Simulation summary

gallium-doped germanium grown at 800 °C with a dopant concentration of 10^19.5 cm⁻³ | Our DFT code (r2SCAN) | decimal logarithm of the hole number density per cubic centimetre: 19.50
zinc-doped germanium grown at 425 °C with a dopant concentration of 10^19.45 cm⁻³ | Our DFT code (r2SCAN) | decimal logarithm of the hole number density per cubic centimetre: 19.46 | acceptor level EA: 0.0203 eV | supersaturation in energy terms: 0.289 eV
Si, doped with 10^20.36 cm⁻³ Ga, grown at 1200 °C | HSE (25% exact exchange in Si, 33% in Ge) defect energies with mass action | decimal logarithm of the hole number density per cubic centimetre: 20.36 | supersaturation in energy terms: 0.185 eV
GaAs, doped with 10^20.7 cm⁻³ Be, grown at 720 °C with anion share 0.75 and 10^−1 bar of hydrogen, annealed at 550 °C | VASP (PBEsol) | decimal logarithm of the hole number density per cubic centimetre: 20.70 | acceptor level EA: 0.0202 eV
SnS:Na,Cl ([Na] = 10^18.8 cm⁻³, [Cl] = 10^18.8 cm⁻³) grown at 375 °C with anion share 1 | VASP (PBEsol with hybrid band edges) | decimal logarithm of the hole number density per cubic centimetre: 18.74 | base-10 logarithm of the compensating charge per cubic centimeter: 18.59 | solid solubility as log10(atoms/cm³): 15.97 | supersaturation in energy terms: 0.175 eV
AlSb incorporating 30% GaSb and 10^19.9 zinc atoms per cm³, grown at 575 °C with anion share 0 under a hydrogen pressure of 10^−3 bar and subsequently heat-treated at 350 °C | VASP (PBEsol with hybrid band edges) | decimal logarithm of the hole number density per cubic centimetre: 19.81 | acceptor level EA: 0.0267 eV | base-10 logarithm of the compensating charge per cubic centimeter: 18.7 | supersaturation in energy terms: 0.210 eV
4H-SiC, doped with 10^19.1 cm⁻³ Al, grown at 1900 °C with anion share 1 | VASP (PBEsol with hybrid band edges) | decimal logarithm of the hole number density per cubic centimetre: 16.73 | base-10 logarithm of the compensating charge per cubic centimeter: 15.5 | supersaturation in energy terms: -0.641 eV
InAs with 47% GaAs, doped with 10^16.1 cm⁻³ Zn, grown at 500 °C with anion share 0.2 and 10^−1 bar of hydrogen, annealed at 400 °C | VASP (PBEsol with hybrid band edges) | decimal logarithm of the hole number density per cubic centimetre: 16.10 | acceptor level EA: 0.0190 eV | supersaturation in energy terms: -0.703 eV
Na-doped SnSe (10^18.64 cm⁻³) grown at 200 °C with an anion share of 1 | Our DFT code (r2SCAN) | decimal logarithm of the hole number density per cubic centimetre: 18.93 | acceptor level EA: 0.00104 eV | supersaturation in energy terms: -0.162 eV
4H-SiC with aluminum and tin doping concentrations of 10^17.5 and 10^17.2 cm^-3, respectively, grown at 1950 °C, an anion share of 1 and a hydrogen pressure of 10^−1 bar | Our DFT code (r2SCAN) (remark: hydrogen from H2 or its compound with the anion, whichever gives it the lower chemical potential) | decimal logarithm of the hole number density per cubic centimetre: 17.09 | base-10 logarithm of the compensating charge per cubic centimeter: 12.99 | solid solubility as log10(atoms/cm³): 20.42 | supersaturation in energy terms: 0.0458 eV
CuI with 20% CuBr, doped with 10^16.5 cm⁻³ Zn, grown at 260 °C with anion share 0.92 | VASP (PBEsol with hybrid band edges) | decimal logarithm of the hole number density per cubic centimetre: 18.82 | base-10 logarithm of the compensating charge per cubic centimeter: 17.46
GaAs, doped with 10^16.4 cm⁻³ Zn, grown at 675 °C with anion share 1 and 10^−1 bar of hydrogen, annealed at 400 °C | VASP (PBEsol with hybrid band edges) | decimal logarithm of the hole number density per cubic centimetre: 16.04 | solid solubility as log10(atoms/cm³): 19.69 | supersaturation in energy terms: -1.23 eV
GaP incorporating 32% GaAs and 10^19.3 beryllium atoms per cm³, grown at 1000 °C with anion share 0.5 under a hydrogen pressure of 10^−1 bar and subsequently heat-treated at 550 °C | HSE (33% exact exchange) defect energies in mass action | decimal logarithm of the hole number density per cubic centimetre: 19.30 | supersaturation in energy terms: -0.195 eV
CuGaO2 grown at 950 °C (anion share 0.66, Cu share 1) with Mg at a doping level of 10^20.45 cm⁻³ | Our DFT code (r2SCAN) | decimal logarithm of the hole number density per cubic centimetre: 19.91 | supersaturation in energy terms: -0.605 eV
Al-doped 4H-SiC (N_Al = 10^20.2 cm⁻³, T_growth = 2200 °C, anion share = 1) | VASP (PBEsol) | decimal logarithm of the hole number density per cubic centimetre: 19.77 | acceptor level EA: 0.160 eV | solid solubility as log10(atoms/cm³): 20.70 | supersaturation in energy terms: -0.512 eV
Nb-doped WSe2 (10^20.7 cm⁻³) grown at 1100 °C with an anion share of 0.92 | VASP (PBEsol with hybrid band edges) | decimal logarithm of the hole number density per cubic centimetre: 20.70 | acceptor level EA: 0.139 eV | supersaturation in energy terms: 0.0519 eV